First-principles data

Formula	Space group	Functional	Result
KLaF₄ (potassium lanthanum fluoride)	P4/mmm	r2SCAN meta-GGA	density 4.11 g/cm³; energy above competing phases 18 meV/atom; cohesive energy 5.38 eV/atom
BaPtGe₃ (barium platinum germanide)	I4mm	DFT (PBE)	formation energy -0.65 eV per atom
Cu₂MgO₄ (copper magnesium oxide)	P1̄	r2SCAN+rVV10	net magnetic moment 0.00 μB per atom
Pb₂TlBrCl₆	C2/m	r2SCAN+rVV10	formation energy -1.17 eV per atom